First-principles data

Crystal  System  Theory  Remark  Result
amorphous InGaZnO4 with 6.9 OH per nm²  surface Zn atom (bonded to 3 O, and to O of the adsorbate; 0.8 Å below the adsorbate-free surface's top heavy atom) beside intact adsorbed MoO2Cl2, coverage 0.86 per nm²  r2SCAN ΔSCF on r2SCAN+rVV10 geometries  its lab check passed, but had no case like this; one small patch, and a learned potential made the glass; the surface is metastable, as it has a lower form; partly dissociated, with a bond stretched by over 18%; at best metastable, as a reacted form is lower; a bond of the surface opens  Zn 2p3/2 core-level shift with respect to the substrate line 0.26 eV; Zn 2p3/2 BE shift from the substrate line (initial-state part only) -0.05 eV; final-state component of the Zn 2p3/2 CLS (referenced to the substrate line) 0.31 eV
fluorinated wurtzite ZnO(0001), with 5.6 bridging F per nm²  surface Zn atom (bonded to 3 O and F; 1.3 Å below the surface's top heavy atom; one of 6 alike)  r2SCAN ΔSCF on r2SCAN+rVV10 geometries  its lab check passed, but had no case like this; the slab has an unscreened polarization field; the slab's own field lowers the top's lines by roughly 0.2 eV against the substrate's  Zn 2p3/2 core-level shift with respect to the substrate line 0.32 eV; Zn 2p3/2 BE shift from the substrate line (initial-state part only) 0.02 eV
bare RuAl(110)  Zn atom (in CH3Zn; bonded to C, and to 2 Ru of the surface) of reacted ZnMe2 (split into CH3Zn (on Ru) and CH3 (on Al and Ru)), coverage 1.00 per nm²  PBEsol ΔSCF on r2SCAN+rVV10 geometries  not checked against measurements; other products may be lower  core-level Zn 2p3/2 binding-energy shift (relative to Zn bonded to 2 C in gaseous ZnMe2, after adding the adsorbate-free surface's work function) -2.97 eV
Mo(110) surface with a 1/2 ML (2×1) oxygen overlayer in threefold sites  Zn atom (bonded to 2 C, and to 3 Mo of the surface) of intact adsorbed ZnEt2, coverage 0.89 per nm²  RPBE ΔSCF on r2SCAN+rVV10 geometries  not checked against measurements; at best metastable, as a reacted form is lower  core-level Zn 2p3/2 binding-energy shift (relative to Zn bonded to 2 C in gaseous ZnEt2, after adding the adsorbate-free surface's work function) -2.15 eV
hydroxylated α-Al2O3(0001), with 15.3 bridging OH per nm²  Zn atom (bonded to 2 C, and to O of the surface) of intact adsorbed ZnMe2, coverage 0.73 per nm²  HSE06 ΔSCF on r2SCAN+rVV10 geometries  not checked against measurements  core-level Zn 2p3/2 binding-energy shift (relative to Zn bonded to 2 C in gaseous ZnMe2) -2.45 eV
bare C54-TiSi2(001)  Zn atom (bonded to 2 C, and to 2 Si and 2 Ti of the surface) of intact adsorbed ZnEt2, coverage 0.64 per nm²  RPBE ΔSCF on r2SCAN+rVV10 geometries  not checked against measurements; the thin slab distorts; the surface is metastable, as it has a lower form  core-level Zn 2p3/2 binding-energy shift (relative to Zn bonded to 2 C in gaseous ZnEt2, after adding the adsorbate-free surface's work function) -3.13 eV